First-principles data

beta-Si3N4 (0001) surface, 6.0 NH2/nm² + 6.0 NH/nm², reaction N-Zr(NEtMe)3* + NH3 → N-Zr(NH2)(NEtMe)2* + HNEtMe (co-reactant's ligand exchange; following N-H* + Zr(NEtMe)4 → N-Zr(NEtMe)3* + HNEtMe; the grafted Zr is bonded to one NH and one NH2 of the surface), surface supercell of 1.50 nm² / rev-vdW-DF2//r2SCAN+rVV10 (remark: not checked against measurements) / adsorption energy before reaction (negative if bound) -0.63 eV / reaction energy (from the separated reactants to the separated products) 0.13 eV / reaction energy (from the separated reactants to the separated products, at the best site found) -0.10 eV / reaction energy (from the separated reactants to the adsorbed products, before desorption) 0.02 eV / desorption energy of the gaseous product 0.11 eV
inward diffusion of O at the stepped Rh(211) surface, 1.4 O atoms/nm², from its most stable site up to 2.15 Å deep to that 2.15 to 4.3 Å deep / r2SCAN+rVV10 on rescaled rev-vdW-DF2 geometries (remark: not checked against measurements; the slab may have a lower magnetic state; not the effective barrier, as the route passes a lower minimum that would trap the atom) / energy of the saddle point relative to the starting site (without zero-point energy) 2.25 eV
amorphous In-Ga mixed oxide with a molar In-to-Ga ratio of 1:5, Ga atom (bonded to 4 O at 1.81 to 1.95 Å), non-defective cell, melt-quench realization 8 / LAK on r2SCAN geometries (remark: such values missed their lab check; a learned potential made the glass) / quadrupole coupling C_Q of ⁷¹Ga 19.4 MHz
Cl-covered Si0.5Ge0.5(100) surface (2×1, 1 Cl on each dimer atom), etch step (*Si)2SiCl2 + HCl(g) → (*Si)SiCl3 + *SiH (HCl breaking the Si-Si back bond; once the site has reacted with 1 HCl), 1.22 nm² surface cell, reaction at Si breaking its 2.38 Å bond, initial-state bond distances 2.06 Å (Cl), 2.07 Å (Cl), 2.36 Å (Si) and 2.38 Å (Si) / rev-vdW-DF2//r2SCAN+rVV10 (remark: r2SCAN+rVV10 missed its lab check on barriers; includes the strain of a crowded layer; one random arrangement of the alloy; other bonds change too) / activation barrier (from the adsorbed state) 1.49 eV / transition-state energy (relative to the separated reactants) 1.32 eV / reverse barrier 0.69 eV / overall barrier (largest rise from any state to a later one) 1.49 eV
β-gallium sesquioxide, Ce-for-Ga substitution, charge state +1, on the octahedral gallium site / r2SCAN + T-matrix (remark: not checked against measurements; the defect's scattering is probably a little low; a charged defect's resonance can depend on the cell's size) / lowest resonant phonon-scattering frequency (sharp or broad, from the scattering phase shifts) 1.7 THz
unmodified tantalum (110), ordered monolayer of the alcohol C8H18O (R-OH → RO* + ½ H2, R = octyl), molecular coverage 4.35 nm⁻², 1 per periodic cell / BEEF-vdW on rev-vdW-DF2 geometries (remark: not checked against measurements) / reaction energy per molecule (from the uncoated surface and the gas, negative if favourable) -2.45 eV / work function of the uncoated surface 5.01 eV
HfO2 (polar orthorhombic Pca2₁) doped with Gd on 6.25% of the cation sublattice and charge-balanced by vacancies on 1.56% of O sites, in-plane lattice fixed to the polar phase's (111) plane at -1% biaxial strain, most stable orientation of this phase, one Hf30Gd2O63 special quasirandom structure / HSE06 on r2SCAN+rVV10 geometries (remark: not checked against measurements; 4f levels left out) / theoretical band gap (counting any defect levels) 4.88 eV
amorphous In-Zn mixed oxide with a molar In-to-Zn ratio of 1:3, Zn atom (bonded to 4 O at 1.93 to 2.01 Å), non-defective cell, melt-quench realization 7 / LAK on r2SCAN geometries (remark: such values missed their lab check; a learned potential made the glass; the sign means little, as η is near 1) / quadrupole coupling C_Q of ⁶⁷Zn -15.8 MHz
In2O3 in the amorphous state, reaction In-O + H2 → In-H + H-O of one molecule with one In-O bond, reacting bond 2.05 Å, picked for a low product, attacked In CN(O) = 5, leaving O CN(In) = 3, angles to the bond 100°/141°, in the product / r2SCAN+rVV10 (remark: a learned potential made the glass; other bonds change too; reducing the cations instead may be far more favourable; the attacked bond doesn't fully break) / distance from the attacked In to the leaving O 2.30 Å / distance from the attacked In to the molecule's attacking H 1.74 Å / distance from the molecule's attacking H to the transferred H 3.31 Å / distance from the leaving O to the transferred H 1.06 Å
first transition state for Sn–O bond cleavage in Sn(OH)3-OSn(OH)3 (SnO2 cluster model) by H3PO4 in water, 1 further explicit water, etchant at 1 mol/L, a path on which the metal first binds the new group; at this point: Sn-O forms / B3LYP-D4/C-PCM / Sn-O distance (bond to the leaving group) 1.953 Å / magnitude of the imaginary frequency 59 cm-1 / Sn-O distance (forming bond) 2.977 Å / angle between the forming bond and the bond to the leaving group 87 degrees
Co(0001) (clean surface), C atom (bonded to H, 2 C and Ru, and to Co of the surface) of intact adsorbed RuCp2, adsorption density 1.19 nm⁻² / RPBE ΔSCF on r2SCAN+rVV10 geometries (remark: not checked against measurements; partly dissociated, with a bond stretched by over 18%; at best metastable, as a reacted form is lower) / core-level C 1s binding-energy shift (relative to C bonded to H, 2 C and Ru in gaseous RuCp2, after adding the adsorbate-free surface's work function) -1.03 eV
O interstitial near the m-HfO2(001)/a-SiO2 interface, 5.5 Å from interface 1 in a-SiO2, bonded to 1 O for q = +2 and to 2 Si for q = -2 / HSE06 (remark: one site in one model; its depth differs with its charge) / net spin moment (charge state -1) 1 μB / length of the O atom's shortest bond, to Si (charge state -1) 1.596 Å / intrinsic atomic orbital (IAO) charge of the O atom (charge state -1) -0.81 e / largest Hirshfeld spin of one atom, on O (charge state -1) 0.70 μB